DFT results

With B3LYP-D4/C-PCM with 12 explicit outer waters, we obtain for aqueous-phase [Ru(C$_{5}$H$_{7}$O$_{2}$)$_{2}$(H$_{2}$O)$_{2}$]+ (octahedral, doublet, ligand bound by 4 carbonyl O; ligand, in any protonation state: acetylacetonate) a mean bond length from Ru to the ligand's carbonyl O of 2.007 Å, a Ru–water bond distance (avg.) of 2.077 Å, a count of donated hydrogen bonds to outer-sphere water of 4 and a number of H-bonds accepted by the solute from the outer waters of 5.